First-principles data

m-HfO₂, Sn–Mg defect pair (Sn_Hf–Mg_Hf), charge -1, spin 1/2, about C1 symmetry, nucleus: Hf with 7 O at 2.03 to 2.21 Å, 2.17 Å from the atom with the most spin | PBEsol on HSE06 geometries (remark: this charge is never the stable one; the isotropic part lacks core polarization) | Hf-177 isotropic HFCC -15.0 MHz | ¹⁷⁷Hf anisotropic hyperfine parameter b (A∥ = a + 2b) -0.51 MHz